Computed values

compound; space group; system; functional; remark; result
LaScSi2O7; C2; +1.6% biaxial strain in the (010) plane; GGA-PBEsol; -; directionally averaged hole effective mass (harmonic mean) 2.323 m₀
rhombohedral CdSnS2; R3m; uniaxial strain ∥ [1-100]: +1.5%; r2SCAN+rVV10; -; "directionally averaged hole effective mass (harmonic mean) 0.501 m₀; strain energy per atom 0.545 meV atom⁻¹; σ_uniaxial (tensile > 0) 0.489 GPa"
K2TaNbO6; R3m; at 4 GPa; r²SCAN; doubtful; directionally averaged hole effective mass (harmonic mean) 1.455 m₀
orthorhombic TiSi3O8; Cmmm; constrained to the SnSi3O8 lattice; GGA-PBEsol; -; directionally averaged hole effective mass (harmonic mean) 1.509 m₀
rhombohedral Al2O3; R-3; (0001) in-plane biaxial strain of -4.5%, no out-of-plane cell relaxation; GGA-PBE; doubtful; directionally averaged hole effective mass (harmonic mean) 1.259 m₀
Al2PAs; R3m; -; PW91; -; directionally averaged hole effective mass (harmonic mean) 0.277 m₀
monoclinic RuO4; C2/c; -1.5% biaxial strain parallel to (100); rev-vdW-DF2; doubtful; directionally averaged hole effective mass (harmonic mean) 2.624 m₀
monoclinic TiSiO4; C2; -1% biaxial strain parallel to (001); GGA-PBE; doubtful; directionally averaged hole effective mass (harmonic mean) 1.922 m₀
tetragonal BaCdW2O8; I-4; -; DFT-LDA; doubtful; directionally averaged hole effective mass (harmonic mean) 1.786 m₀
rhombohedral Cu3TeS3Cl; R3m; +1% biaxial strain parallel to (0001); WC; doubtful; directionally averaged hole effective mass (harmonic mean) 0.830 m₀
tetragonal SrCaTi2O6; P4/mmm; -; PBE+U; doubtful; directionally averaged hole effective mass (harmonic mean) 1.169 m₀
cubic ordered Ga0.25Al0.75N; P-43m; (001) in-plane biaxial strain of +1.6%, no out-of-plane cell relaxation; PBE+D3; -; directionally averaged hole effective mass (harmonic mean) 0.609 m₀
w-BN; P63mc; -1.5% uniaxial strain along [0001]; PBEsol+D3(BJ); -; "directionally averaged hole effective mass (harmonic mean) 0.705 m₀; strain energy per atom 4.730 meV atom⁻¹; σ_uniaxial (tensile > 0) -16.82 GPa"
cubic BaTiO3; Pm-3m; +1.5% uniaxial strain along [110], other dimensions held; GGA-PBEsol; doubtful; directionally averaged hole effective mass (harmonic mean) 1.110 m₀
rhombohedral Bi2FeAlO6; R3; uniaxial strain ∥ [0001]: +2%; LDA+U; -; "directionally averaged hole effective mass (harmonic mean) 2.073 m₀; largest single-site spin moment (m_max) 4.191 μ_B"
orthorhombic Sc2YGaN4; Pmmm; -; GGA-PBEsol; -; "directionally averaged hole effective mass (harmonic mean) 0.347 m₀; Voigt–Reuss–Hill shear modulus 115.8 GPa; Hill-averaged Young's modulus 290.8 GPa; Poisson's ratio (Hill) 0.255; longitudinal acoustic velocity (polycrystalline average) 8.041 km/s"
orthorhombic SrGa2HfO6; Imm2; -; r²SCAN; doubtful; directionally averaged hole effective mass (harmonic mean) 1.607 m₀
rhombohedral ZnSnO3; R3c; +2% biaxial strain parallel to (0001); DFT-LDA; doubtful; directionally averaged hole effective mass (harmonic mean) 3.326 m₀
scheelite SrWO4; I41/a; -3% biaxial strain parallel to (001); r²SCAN; -; "directionally averaged hole effective mass (harmonic mean) 2.289 m₀; strain energy per atom 14.37 meV atom⁻¹; ⟨σ∥⟩ (tension positive) -5.225 GPa"
Ruddlesden-Popper Sr2ZrO4; I4/mmm; -4.5% biaxial strain in the (001) plane; GGA-PBEsol; doubtful; directionally averaged hole effective mass (harmonic mean) 0.787 m₀
Sr2HfSiO6; Fm-3m; -; GGA-PBEsol; doubtful; directionally averaged hole effective mass (harmonic mean) 1.130 m₀
monoclinic ordered Hg0.5Zn0.5S; Cm; +0.8% biaxial strain parallel to (001); r²SCAN; -; "directionally averaged hole effective mass (harmonic mean) 0.272 m₀; strain energy per atom 0.696 meV atom⁻¹; ⟨σ∥⟩ (tension positive) 0.651 GPa"
monoclinic Ge2Bi2Se5; Cm; -; r²SCAN; -; directionally averaged hole effective mass (harmonic mean) 0.381 m₀
monoclinic SnSiGe2O8; C2/m; C2/m ordering, 33% unlike pairs; MS2; -; directionally averaged hole effective mass (harmonic mean) 1.404 m₀
orthorhombic Sr2BiNbO6; Pmm2; -; GGA-PBEsol; doubtful; directionally averaged hole effective mass (harmonic mean) 1.146 m₀
monoclinic ordered Mg0.5Zn0.5O; Pm; applied [001]–[010] shear of +2.25%; AM05; doubtful; directionally averaged hole effective mass (harmonic mean) 0.788 m₀
AlB2N3; Cm; at 4 GPa; optB86b-vdW; doubtful; directionally averaged hole effective mass (harmonic mean) 1.093 m₀
monoclinic Y2TaNbO8; C2; -2.4% biaxial strain parallel to (010); GGA-PBEsol; -; "directionally averaged hole effective mass (harmonic mean) 1.820 m₀; ⟨σ∥⟩ (tension positive) -9.300 GPa"
Ca2TiPbO6; P4/mmm; -; GGA-PBE; doubtful; directionally averaged hole effective mass (harmonic mean) 1.367 m₀
high quartz (SiO2); -; -; GGA-PBE; doubtful; directionally averaged hole effective mass (harmonic mean) 2.722 m₀
orthorhombic ordered Mg0.25Cd0.75Se; Amm2; uniaxial strain ∥ [100]: -3%; GGA-PBE; -; "directionally averaged hole effective mass (harmonic mean) 0.224 m₀; strain energy per atom 3.703 meV atom⁻¹; σ_uniaxial (tensile > 0) -1.340 GPa"
zircon-type TmVO4; -; uniaxial strain ∥ [110]: +2%, transverse dimensions constant; GGA-PBE; doubtful: the gap is so narrow that the bands may be inverted; directionally averaged hole effective mass (harmonic mean) 7.168 m₀